Calculations on the (10-10) surface of RhPb (P6/mmm) with GGA-PBE yield a surface energy of 0.87 J/m². With r²SCAN+D4, we obtain for a (001) slab of HfNI (#129) a surface energy of 0.10 J/m². Calculations on the (0001) surface of LaF3 (P63/mmc) with r2SCAN meta-GGA yield a surface energy of 0.61 J/m². With r2SCAN meta-GGA, we obtain for the (0001) surface of W2BS2 (P63/mmc) a surface energy of 0.03 J/m². Calculations on a PrIr3B2(10-11) slab (P6/mmm, no. 191) with r2SCAN meta-GGA yield a surface energy of 1.66 J/m². With r2SCAN meta-GGA, we obtain for the (110) surface of C15 LaOs2 (Fd-3m) a surface energy of 1.58 J/m². Calculations on a (10-11) slab of BaBe<sub>3</sub>O<sub>4</sub> (#190) with r²SCAN+rVV10 yield a surface energy of 1.40 J/m². With r2SCAN meta-GGA, we obtain for the (001) surface of Rb2ScAlGe2 (P-4m2) a surface energy of 0.09 J/m². Calculations on a (001) slab of WMnB (#62) with r2SCAN meta-GGA yield a surface energy of 3.02 J/m². With r²SCAN+rVV10, we obtain for a (001) slab of UTiO<sub>5</sub> (#17) (terminated at a different atomic plane) (remark: may be polar) a surface energy of 1.36 J/m². With r2SCAN meta-GGA, we obtain for the (101) surface of TaBO4 (I41/amd) a surface energy of 1.00 J/m². Calculations on a (111) slab of LuGa<sub>3</sub> (#221) with GGA-PBE yield a surface energy of 0.84 J/m². With GGA-PBE, we obtain for a (001) slab of KHf<sub>2</sub>Se<sub>4</sub> (#10) (terminated at a different atomic plane) a surface energy of 0.35 J/m². With r2SCAN meta-GGA, we obtain for a (011) slab of LaThB<sub>2</sub>C<sub>2</sub> (#10) a surface energy of 1.01 J/m². Calculations on the (112) surface of Hf2ZrBe4H (Imm2) with r2SCAN meta-GGA yield a surface energy of 2.13 J/m². With r2SCAN meta-GGA, we obtain for a (01-18) slab of Li<sub>2</sub>Ac<sub>3</sub>Rh<sub>7</sub> (#166) a surface energy of 1.23 J/m². With r2SCAN meta-GGA, we obtain for a (110) slab of TiPtH (#129) a surface energy of 2.05 J/m². Calculations on a (100) slab of YPd<sub>2</sub>Sb (#225) with r2SCAN meta-GGA yield a surface energy of 1.05 J/m². With GGA-PBE, we obtain for a (021) slab of Ba<sub>2</sub>Pt (#63) (remark: perhaps lowered by a distortion) a surface energy of 0.35 J/m². With r²SCAN+rVV10, we obtain for a (111) slab of LuRhBi (#216) a surface energy of 1.33 J/m². With GGA-PBE, we obtain for a (210) slab of NiHg (#221) (non-spin-polarized) a surface energy of 0.79 J/m². Calculations on a (10-12) slab of ZrBeSi (#194) with r²SCAN+rVV10 yield a surface energy of 2.28 J/m². Calculations on the (100) surface of Ce3InN (Pm-3m) with GGA-PBE yield a surface energy of 1.01 J/m². Calculations on a (10-13) slab of YAuSi (#186) with GGA-PBE yield a surface energy of 1.19 J/m².